Computed values

MgZnO₂ [#160] (under biaxial strain of -2% in the (0001) plane) was studied in DFT (LDA), where its electron effective mass m* equals 0.26 m0.
Within rVV10, Si₄Se₇S [#156] is found to have an electron effective mass m* of 0.40 m0.